Simulation summary

At the PBE level, the (100) surface of hafnium dioxide (Pca21) (7.8 Å thick film) shows an ionization energy of 7.2 eV.

At the PBE0@PBE level, the (11-20) surface of Cd1 Te2 Zn1 (R3m) (8.9 Å thick film) shows an ionization energy of 6.1 eV.

According to PBE, the (11-20) surface of Cd1 Se2 Zn1 (P3m1) (4.1 Å thick film) has an ionization energy of 5.9 eV.

According to PBEsol, the (11-20) surface of Li2 Nb1 O6 Ta1 (R-3) (10.3 Å thick film) has an ionization energy of 7.0 eV.

At the PBE level, the (110) surface of diamond-cubic germanium (H-passivated thin film, t = 4.0 Å) shows an ionization energy of 4.9 eV.

At the PBEsol level, the (001) surface of BaAg2TiSe4 (I222) (8.4 Å film) shows an ionization energy of 5.5 eV.

According to r2SCAN, the (11-20) surface of B1 In1 N1 P1 (P3m1) (10.1 Å thick film) has an ionization energy of 4.7 eV.

According to PW91+SOC, the (001) surface of rock salt lanthanum arsenide (9.3 Å thick film) has an ionization energy of 3.7 eV.

At the HSE06@PBE level, the (11-20) surface of Ag1 Se2 Y1 (P3m1) (4.1 Å thick film) shows an ionization energy of 6.0 eV.

At the PBEsol level, the (10-10) surface of CdS (P63/mmc) (6.6 Å film) shows an ionization energy of 5.6 eV. Experimentally, CdS (P63mc) has an ionisation energy of 7.21 eV.

At the r2SCAN level, the (001) surface of zinc monoarsenide (Pbca) (11.5 Å thick film) shows an ionization energy of 4.9 eV.

According to PBE, the (110) surface of Pb2 S3 Sn1 (I4/mmm) (8.9 Å thick film) has an ionization energy of 4.3 eV.

According to PBEsol, the (11-20) surface of Pb1 S2 Zn1 (R3m) (5.8 Å thick film) has an ionization energy of 5.4 eV.

At the rSCAN level, a 2D form of Ge1 O3 Ti1 (R-3) (2-layer slab) shows an ionization energy of 5.7 eV.

At the PBE+D3 level, a 2D form of O4 Sn3 Zn1 (Amm2) (2-layer slab) (remark: doubtful) shows an ionization energy of 4.8 eV.

At the r2SCAN+rVV10 level, the (110) surface of NaCl-type rubidium hydride (12.6 Å thick film) shows an ionization energy of 3.3 eV.

According to r2SCAN+D3(BJ), a 2D form of Bi3 Sb1 Te6 (Cm) (2-layer slab) (remark: doubtful) has an ionization energy of 5.1 eV.

According to HSE06@PBE, the (11-20) surface of HgZnSSe (R3m) (4.1 Å film) has an ionization energy of 6.3 eV.

According to r2SCAN, a 2D form of In2 Sb2 Se1 Te5 (remark: doubtful) has an ionization energy of 5.5 eV.

At the r2SCAN level, the (110) surface of zinc blende SiGe (H-passivated thin film, t = 5.9 Å) shows an ionization energy of 4.8 eV.

At the HSE06@PBE level, the (001) surface of zinc tungstate (P2/c) (9.8 Å thick film) shows an ionization energy of 9.1 eV.

At the MS2 level, the (11-20) surface of Cd2AsI (R3m) (4.5 Å film) shows an ionization energy of 5.6 eV.

At the HSEsol level, the (010) surface of C4 K1 Y1 (C2/m) (9.7 Å thick film) shows an ionization energy of 6.3 eV.

According to PBE+D3(BJ), the (11-20) surface of 2H-silicon carbide (H-passivated thin film, t = 6.2 Å) has an ionization energy of 5.3 eV.

According to PBEsol, the (001) surface of NaCl-type barium selenide (16.4 Å thick film) has an ionization energy of 4.3 eV. Experiment gives BaSe (cubic, Fm-3m) an ionisation energy of 4.7 eV (298 K, photoelectric threshold).

At the LDA level, the (11-20) surface of Cd3 Mg1 Te4 (R3m) (11.5 Å thick film) shows an ionization energy of 5.5 eV.

At the PW91 level, a (100) surface slab of In3 Sc1 Te4 (around 8 angstroms thick, outermost tellurium swapped out for selenium) shows an ionization energy of 5.5 eV.

According to HSE06, a 2D form of C2 Fe1 N2 Te2 (C2/m) (1L) has an ionization energy of 5.0 eV.

At the LDA level, the (111) surface of lead difluoride (Fm-3m) (3.4 Å thick film) shows an ionization energy of 7.1 eV.

According to r2SCAN, the (100) surface of Al1 Ga4 Sb5 (Imm2) (8.7 Å thick film) has an ionization energy of 4.8 eV.

At the r2SCAN+rVV10 level, a 2D form of Pb1 S2 Sn1 (Amm2) (1L) (remark: doubtful) shows an ionization energy of 4.1 eV.

According to PBE0@PBE, a 2D form of Hf1 S1 Se1 (R3m) (2-layer slab) (remark: doubtful) has an ionization energy of 7.3 eV.